Calculated properties

HfCl4 adsorbed on a full inhibitor layer of pyrrole (bound by pyrrole + OH* → C4H4N* + H2O; 3.3 per nm²), less one molecule per cell, on amorphous HfO₂ with 6.7×10¹⁴ OH/cm² (supercell area of 1.19 nm²) was studied in r²SCAN+rVV10 (remark: one patch of a glass that a learned potential made), where its shortest distance from the molecule's Cl to the surface's Hf equals 2.79 Å, its shortest distance from the molecule's Hf to the surface's O equals 2.11 Å, its height of the precursor's Hf above the undisturbed layer's top heavy atom equals -2.7 Å and its net Bader charge of the adsorbed molecule equals -0.12 e.